| Formula | Space group | System | Functional | Remark | Calculated band gap [eV] | experimental value |
|---|---|---|---|---|---|---|
| Sr3NiN2O | P4/mmm, No. 123 | (001) in-plane biaxial strain of +1.5%, no out-of-plane cell relaxation | EV93 | - | 0.61 | - |
| trirutile-type MgBi2O6 | - | biaxial ε∥ = -1%, (001) plane | r2SCAN | doubtful: the gap is so narrow that the bands may be crossed or inverted | 0.07 | unstrained MgBi2O6 (P42/mnm): optical gap 1.61 eV (diffuse reflectance) |
| Sr3Sb2P | P-62m, No. 189 | shear strain of +3.6% between the [1-100] and [11-20] directions | PBEsol | - | 0.00 | - |
| TiMoS4 | P-6m2 | +2% biaxial strain in the (0001) plane | r2SCAN | - | 0.00 | - |
| Ag7Ni2 | I4/mmm | started as Immm | PBEsol | - | 0.00 | - |
| Mg3CdBeSeTe4 | Cm, No. 8 | - | DD-RSH-CAM | - | 2.75 | - |
| C6H8Cl2N2Pd | P2/c, No. 13 | biaxial ε∥ = +1%, (010) plane | r2SCAN | - | 1.57 | - |
| C4H14Br2CoN2O6 | P21/c, No. 14 | - | PBEsol | - | 0.47 | - |